Simulation summary

HSE06 hybrid DFT predicts that La2MgZrO6 (space group P21/c) has a ΔHf of -3.44 eV per atom.
r2SCANh predicts that rhombohedral NaZn₄AsP₂ (space group R-3m) has a ΔHf of -0.41 eV per atom.